Simulation summary

## carbon interstitial (C_i) in the vicinity of the SiO2–4H-SiC(1-100) interface, depth 1.1 Å in amorphous SiO2 measured from interface 1, bonds to 1 C and 1 O in the +2 charge state and to 1 O and 2 Si in the -2 state
TASK results
remark: one site in one model; includes a wider rearrangement of the stack; its rebonding leaves an atom further out short of a bond; the defect moves or rebonds away from this site; its depth differs with its charge; the same calculation in HSE06 missed its lab check
effective correlation energy U (charge +1): 2.85 eV
effective correlation energy U (charge 0): -0.03 eV